low-density non-crystalline InGaZnO4 (mass density 4.75 g/cm³), O atom (bonded to 1 In, 1 Ga and 1 Zn; 3.82 Å from the defect) at interstitial H (charge -1; as H on metal; nearest metals In at 1.8 Å, Ga at 2.8 Å, In at 3.1 Å, In at 3.1 Å and Zn at 3.2 Å) by r²SCAN (remark: not checked against measurements; a learned potential made the glass; usually not the lowest form at this charge; without the cell's charged background, about 0.2 eV higher per unit of positive charge; with the core hole its sign may differ) → initial-state O 1s core-level binding energy shift relative to the O average in the defect-free film -0.01 eV, defect-induced initial-state shift in the O 1s binding energy of the same atom -0.03 eV